Calculated properties

Crystal; Symmetry; Case; Method; Remark; Result
Cu; Fm-3m; solute Ga on the (111) surface, unreconstructed, with the B step (close-packed, with a triangular microfacet), on the vicinal (332) surface with terraces 11.7 Å wide, one Ga per 7.6 Å of step; DFT (PBEsol); "the same calculation in r2SCAN+rVV10 missed its lab check; sensitive to the k-mesh"; "energetic preference for the best step site over the best terrace site (positive for accumulation at steps) 0.07 eV; change in step energy per unit length on moving Ga from the terrace to the step -10 meV/Å; base-10 logarithm of the occupation of the most favourable step site relative to the most favourable terrace site (dilute Boltzmann approximation, 25 °C) 1.3; base-10 logarithm of the occupation of the most favourable step site relative to the most favourable terrace site (dilute Boltzmann approximation, 200 °C) 0.8; base-10 logarithm of the occupation of the most favourable step site relative to the most favourable terrace site (dilute Boltzmann approximation, 400 °C) 0.6"
Ru; P6_3/mmc; atomic Si adsorbate on the (0001)-oriented surface, unreconstructed, with the A step (close-packed, with a square microfacet), on the vicinal (01-19) surface with terraces 10.5 Å wide on average, between A and B steps in turn, one Si per 8.1 Å of step; DFT (PBEsol); the same calculation in r2SCAN+rVV10 missed its lab check; "energetic preference for the best step site over the best terrace site (positive for accumulation at steps) 1.21 eV; change in step energy per unit length on moving Si from the terrace to the step -150 meV/Å; base-10 logarithm of the occupation of the most favourable step site relative to the most favourable terrace site (dilute Boltzmann approximation, 25 °C) 20.4; base-10 logarithm of the occupation of the most favourable step site relative to the most favourable terrace site (dilute Boltzmann approximation, 200 °C) 12.9; base-10 logarithm of the occupation of the most favourable step site relative to the most favourable terrace site (dilute Boltzmann approximation, 400 °C) 9.0"
Co; Fm-3m; solute Al on the (111) surface, unreconstructed, with the B step (close-packed, with a triangular microfacet), on the vicinal (332) surface with terraces 11.3 Å wide, one Al per 7.3 Å of step; DFT (PBEsol); the same calculation in r2SCAN+rVV10 missed its lab check; "energetic preference for the best step site over the best terrace site (positive for accumulation at steps) 0.09 eV; change in step energy per unit length on moving Al from the terrace to the step -13 meV/Å; base-10 logarithm of the occupation of the most favourable step site relative to the most favourable terrace site (dilute Boltzmann approximation, 25 °C) 1.6; base-10 logarithm of the occupation of the most favourable step site relative to the most favourable terrace site (dilute Boltzmann approximation, 200 °C) 1.0; base-10 logarithm of the occupation of the most favourable step site relative to the most favourable terrace site (dilute Boltzmann approximation, 400 °C) 0.7"